compound	system	functional	remark	quadrupole coupling C_Q of ¹⁷O [MHz]	field-gradient asymmetry η
amorphous InGaZnO4 (a-InGaZnO4)	O atom (bonded to 3 Ga; 2.86 Å from the defect) at interstitial H (charge -1; as H on metal; nearest metals Zn at 1.7 Å, Ga at 1.7 Å, Zn at 2.7 Å, Ga at 3.2 Å and Ga at 3.2 Å)	DFT-r2SCAN	such values missed their lab check; a learned potential made the glass; usually not the lowest form at this charge	3.39	0.44